First-principles data

At the DFT-LDA level, AlAs4GaInSc in #6 (remark: doubtful: it includes the strain energy of another functional's geometry) shows an In2GaAlAs4–Sc2GaAlAs4 mixing energy (Amm2 endmembers as reference) of 2.532 meV atom⁻¹.